DFT results

r2SCAN+rVV10 run on Mg3NiIn3Ge2 (P-62m) finished: formation energy = -0.1 eV/atom
DFT (PBEsol) run on PtSeTe (P21/m), (010) surface, 3.9 Å film finished: surface energy = 0.7 J/m2
DFT (PBEsol) run on Y8Ge5S (I-4), substitutional As on the Ge site (site 2 of 2), site fraction 1/10 finished: density of states within about 0.4 eV of the Fermi level = 0.676 states/eV per atom
MS-B86bl run on Ta5W4Pd (P4/mmm), neutral antisite Ta on the W sublattice (8-fold site), 40-atom cell, μi = μi(pure element) (remark: doubtful: it includes the strain energy of another functional's geometry) finished: formation energy = 0.1 eV
DFT (PBEsol) run on Pb3SnS2Se2 (Cmmm), neutral Pb-site vacancy (next to 2 S and 4 Se), supercell of 32 atoms finished: theoretical gap between filled and empty levels = 0.106 eV
HSE06 hybrid DFT run on LaZnAl (C2/m) (remark: doubtful: it includes the strain energy of another functional's geometry) finished: formation energy = -0.5 eV/atom
AM05 run on KTl (Cmce), neutral K vacancy (next to 4 K and 6 Tl), 24-atom cell (remark: doubtful) finished: net spin moment of the cell = 0.419 μB, largest spin moment on one atom = 0.017 μB
r2SCAN meta-GGA run on (100)-oriented TaCo2Ni surface (I-4m2), 7.2 Å thick film (remark: doubtful) finished: work function = 4.5 eV
r2SCAN meta-GGA run on In3GaAlSb5 (Imm2), (100) surface, 6.8 Å film finished: surface energy = 0.5 J/m2
DFT (PBEsol) run on Cs2RuCl4Br2 (I4/mmm) finished: formation energy = -1.3 eV/atom
SevenNet-0 (machine-learned potential) run on Au5CuNi3 (Fmm2) (remark: doubtful: it relaxed to a cell whose proportions differ from the given one's by over 8%) finished: volume = 15 Å³/atom
TPSS run on (100)-oriented Cs2MgCl4 surface (I4/mmm), 10.1 Å thick film finished: theoretical smallest direct gap = 4.857 eV